First-principles data

At the RPBE level, P substituting for Si at the coincidence interface of tetragonal MoSi2(110) with TiN(001) (interfacial solute density of one atom per 1.06 nm², 6:12 surface cells in coincidence at 1.7°, TiN side strained by 2.7% and -3.8%) (remark: the same calculation in r2SCAN missed its lab check; an idealized interface, with no sites tried inside the TiN) shows a ΔW_sep per solute atom (Rice-Wang), solute on the MoSi2 fracture surface, negative for embrittlement of 0.18 eV.

At the DFT-r2SCAN level, grain-boundary Ta in bcc W, S3 (112)[1-10] symmetric tilt boundary (one impurity atom per 0.74 nm²) (remark: only its sign was checked against measurements) shows a change in ideal work of separation per segregant atom, Rice-Wang thermodynamic model, segregant at its most favourable site on either fracture surface (negative if embrittling) of -0.14 eV and a change in ideal work of separation per area, solute in its most stable free-surface site on either side of -0.03 J m⁻².

At the DFT-PBEsol level, B at the coincidence boundary between Ru (0001) and TiN (001) (interfacial solute density of one atom per 1.01 nm², 16:11 surface cells in coincidence at 4.3°, TiN side strained by 3.1% and -0.2%) (remark: the same calculation in r2SCAN missed its lab check; an idealized interface, with no sites tried inside the TiN) shows a change in ideal work of separation per segregant atom, Rice-Wang thermodynamic model, segregant on the Ru fracture surface (negative if embrittling) of 0.43 eV.

According to DFT-PBEsol, Sb occupying an interfacial Si site in the coincidence-matched Si-terminated NiSi2(111)/Ta-terminated WC-type TaN(0001) heterostructure (interfacial solute density of one atom per 0.88 nm², 7:12 surface cells in coincidence at 10.9°, TaN side strained by -1% and -1%) (remark: the same calculation in r2SCAN missed its lab check; an idealized interface, with no sites tried inside the TaN; the conductor would break within itself first) has a ΔW_sep per solute atom (Rice-Wang), solute on the NiSi2 fracture surface, negative for embrittlement of -1.43 eV.

At the DFT-r2SCAN level, fcc Cu symmetric tilt Σ5 (310)/[001] GB with Ca solute (one impurity atom per 0.81 nm²) (remark: only its sign was checked against measurements) shows a Rice-Wang change in work of separation per solute atom, solute left in its as-cleaved position (negative if embrittling) of -0.66 eV and a ΔW_sep (solute at its as-cleaved surface site) of -0.13 J m⁻².

At the RPBE level, substitutional Ge on the Rh site at the Σ3 (112)[1-10] symmetric tilt grain boundary of CsCl-type RhAl (one impurity atom per 0.87 nm²) (remark: not checked against measurements) shows a change in ideal work of separation per segregant atom, Rice-Wang thermodynamic model, segregant at its most favourable site on either fracture surface (negative if embrittling) of -2.28 eV.

According to DFT-r2SCAN, tungsten substituting for copper at the coincidence interface between Al-terminated θ-CuAl2(001) and O-terminated α-quartz SiO2(0001) (interfacial solute density of one atom per 1.08 nm², 3:5 surface cells in coincidence at 15°, SiO2 side strained by 3.5% and -0.4%) (remark: this method missed its lab check; an idealized interface, with no sites tried inside the SiO2; the partner has distorted; the conductor would break within itself first; the fracture surfaces are metastable; the bare oxygen-rich face may have a lower form) has a ΔW_sep per solute atom (Rice-Wang), solute on the CuAl2 fracture surface, negative for embrittlement of 0.74 eV and a ΔW_sep (solute on the CuAl2 fracture surface) of 0.11 J m⁻².

At the DFT-r2SCAN level, Ru substituting for Al at the coincidence interface of Al-terminated θ-CuAl2(001) with Ti(0001) (1 solute per 1.08 nm², 3:15 surface unit cell match, twist angle 15°, Ti strain 0.1% and -3.6%) (remark: this method missed its lab check; an idealized interface, with no sites tried inside the Ti; the partner has distorted; the host has moments that may be an artifact; the interface was relaxed in a higher electronic state; the conductor would break within itself first; the fracture surfaces are metastable) shows a change in ideal work of separation per segregant atom, Rice-Wang thermodynamic model, segregant on the Ti fracture surface (negative if embrittling) of 1.24 eV and a solute-induced change in work of separation, with the solute on the Ti side after fracture of 0.18 J m⁻².

According to RPBE, Si substituting for Al at the coincidence interface of Al-terminated θ-CuAl2(001) with N-terminated WC-type TaN(0001) (one solute atom per 1.08 nm², matched at 3:15 surface cells, rotated by 15°, TaN strained by 0.1% and -3.7%) (remark: the same calculation in r2SCAN missed its lab check; an idealized interface, with no sites tried inside the TaN; may depend strongly on the coverage; the conductor would break within itself first; the fracture surfaces are metastable) has a ΔW_sep per solute atom (Rice-Wang), solute on the CuAl2 fracture surface, negative for embrittlement of -0.20 eV.

At the DFT-r2SCAN level, Nb segregant at the coincidence interface between Mo(110) and β-Si3N4(0001) (interfacial solute density of one atom per 1.05 nm², 15:2 surface cells in coincidence at 19.5°, Si3N4 side strained by 3.6% and 1.5%) (remark: this method missed its lab check; an idealized interface, with no sites tried inside the Si3N4; the fracture surfaces are metastable; the parted face has a broken bond, near which the guest sits; includes a transfer of charge that parted faces wouldn't have) shows a ΔW_sep per solute atom (Rice-Wang), solute on the Si3N4 fracture surface, negative for embrittlement of -0.84 eV and a ΔW_sep (solute on the Si3N4 fracture surface) of -0.13 J m⁻².

According to DFT-PBEsol, MnP-type NiSi with Al substituted on Ni sites at the (101) twin boundary (one impurity atom per 1.01 nm²) (remark: not checked against measurements; the fracture surfaces are metastable; may depend strongly on the coverage) has a Rice-Wang change in work of separation per solute atom, solute left in its as-cleaved position (negative if embrittling) of -0.38 eV.

According to RPBE, Au at a Σ = 7 (321)[-111] symmetric tilt boundary in BCC Mo (one impurity atom per 0.93 nm²) (remark: only its sign in r2SCAN was checked against measurements) has a change in ideal work of separation per segregant atom, Rice-Wang thermodynamic model, segregant at its most favourable site on either fracture surface (negative if embrittling) of -1.26 eV.

According to DFT-PBEsol, interstitial O at the Σ3 (112)[1-10] symmetric tilt grain boundary in L12 Al3Sc (one solute atom per 1.64 nm²) (remark: not checked against measurements; the cut leaves faces that lie above the crystal's plain ones) has a change in ideal work of separation per segregant atom, Rice-Wang thermodynamic model, segregant at its most favourable site on either fracture surface (negative if embrittling) of -1.23 eV.

At the r2SCAN+rVV10 level, substitutional Cu on a Mo site at the tetragonal MoSi2(110)/bilayer-graphene coincidence interface (1 solute per 0.71 nm², 4:13 surface-cell coincidence, twist 13.9°, graphene strain 2.1% and 1.8%) (remark: the same calculation in r2SCAN missed its lab check; an idealized interface, with no sites tried inside the graphene) shows a ΔW_sep per solute atom (Rice-Wang), solute on the MoSi2 fracture surface, negative for embrittlement of -0.21 eV and a ΔW_sep (solute on the MoSi2 fracture surface) of -0.05 J m⁻².

According to DFT-PBEsol, N at the coincidence interface of Cu(111) with N-terminated wurtzite AlN(000-1) (one solute atom per 0.72 nm², matched at 13:9 surface cells, rotated by 13.9°, AlN strained by -2.2% and -2.2%) (remark: the same calculation in r2SCAN missed its lab check; an idealized interface, with no sites tried inside the AlN; the cell's two interfaces act on each other across the thin layer; the fracture surfaces are metastable; the conductor would break within itself first) has a change in ideal work of separation per segregant atom, Rice-Wang thermodynamic model, segregant on the Cu fracture surface (negative if embrittling) of -0.42 eV.

According to DFT-r2SCAN, Nb at the coincidence interface of Rh(111) with β-Si3N4(0001) (one solute atom per 1.56 nm², matched at 25:3 surface cells, rotated by 30°, Si3N4 strained by 2% and 2%) (remark: this method missed its lab check; an idealized interface, with no sites tried inside the Si3N4; the host has moments that may be an artifact; the fracture surfaces are metastable; includes a transfer of charge that parted faces wouldn't have) has a ΔW_sep per solute atom (Rice-Wang), solute on the Si3N4 fracture surface, negative for embrittlement of 2.48 eV and a ΔW_sep (solute on the Si3N4 fracture surface) of 0.25 J m⁻².

At the RPBE level, Ta substituting for Co at the coincidence interface of Si-terminated CoSi2(111) with Ta-terminated WC-type TaN(0001) (interfacial solute density of one atom per 0.86 nm², 7:12 surface cells in coincidence at 10.9°, TaN side strained by -2.2% and -2.2%) (remark: the same calculation in r2SCAN missed its lab check; an idealized interface, with no sites tried inside the TaN; the conductor would break within itself first) shows a ΔW_sep per solute atom (Rice-Wang), solute on the TaN fracture surface, negative for embrittlement of 2.28 eV.

At the DFT-PBEsol level, Al substituting for Si at the coincidence interface of Pnma NiSi(010) with Ta-terminated WC-type TaN(0001) (interfacial solute density of one atom per 1.42 nm², 5:19 surface cells in coincidence at 7.4°, TaN side strained by 3.5% and -3%) (remark: the same calculation in r2SCAN missed its lab check; an idealized interface, with no sites tried inside the TaN; the conductor would break within itself first) shows a ΔW_sep per solute atom (Rice-Wang), solute on the TaN fracture surface, negative for embrittlement of 0.64 eV.

According to RPBE, Ta at the coincidence interface of Ir(111) with Ta-terminated WC-type TaN(0001) (interfacial solute density of one atom per 1.02 nm², 16:13 surface cells in coincidence at 13.9°, TaN side strained by 2.7% and 2.7%) (remark: the same calculation in r2SCAN missed its lab check; an idealized interface, with no sites tried inside the TaN; the conductor would break within itself first) has a change in ideal work of separation per segregant atom, Rice-Wang thermodynamic model, segregant on the Ir fracture surface (negative if embrittling) of -0.34 eV.

At the DFT-r2SCAN level, Mn substituting for Ti at the coincidence interface of C54 TiSi2(001) with bcc Ta(110) (1 solute atom per 1.18 nm², 6:15 surface cell match, 10.7° rotation, Ta strained by 1.6% and 0.2%, a < b < c setting) (remark: this method missed its lab check; an idealized interface, with no sites tried inside the Ta; the conductor would break within itself first) shows a ΔW_sep per solute atom (Rice-Wang), solute on the TiSi2 fracture surface, negative for embrittlement of -0.23 eV and a ΔW_sep (solute on the TiSi2 fracture surface) of -0.03 J m⁻².

According to DFT-r2SCAN, Mg at the Σ11 (332)[1-10] symmetric tilt grain boundary in fcc Al (one solute atom per 1.12 nm²) (remark: only its sign was checked against measurements) has a Rice-Wang change in work of separation per solute atom, solute left in its as-cleaved position (negative if embrittling) of -0.01 eV and a ΔW_sep (solute at its as-cleaved surface site) of 0.00 J m⁻².

At the RPBE level, the Ir(111)/Si-terminated 3C-SiC(111) coincidence interface containing W (interfacial solute density of one atom per 0.77 nm², 4:3 surface cells in coincidence at 30°, SiC side strained by 1.9% and 1.9%) (remark: the same calculation in r2SCAN missed its lab check; an idealized interface, with no sites tried inside the SiC; the conductor would break within itself first) shows a change in ideal work of separation per segregant atom, Rice-Wang thermodynamic model, segregant on the Ir fracture surface (negative if embrittling) of -0.28 eV.

According to DFT-PBEsol, nickel at the coincidence-lattice interface of iridium (111) with the oxygen-terminated (0001) face of α-quartz SiO2 (interfacial solute density of one atom per 0.83 nm², 13:4 surface cells in coincidence at 13.9°, SiO2 side strained by -0.4% and -0.4%) (remark: the same calculation in r2SCAN missed its lab check; an idealized interface, with no sites tried inside the SiO2; the partner has distorted; may depend strongly on the coverage; the fracture surfaces are metastable; the bare oxygen-rich face may have a lower form) has a change in ideal work of separation per segregant atom, Rice-Wang thermodynamic model, segregant on the Ir fracture surface (negative if embrittling) of 0.66 eV.

At the DFT-PBEsol level, the F atom at the [1-210]-axis symmetric tilt grain boundary on the (20-21) plane of hcp Ru (one impurity atom per 0.72 nm²) (remark: only its sign in r2SCAN was checked against measurements) shows a change in ideal work of separation per segregant atom, Rice-Wang thermodynamic model, segregant at its most favourable site on either fracture surface (negative if embrittling) of -3.93 eV.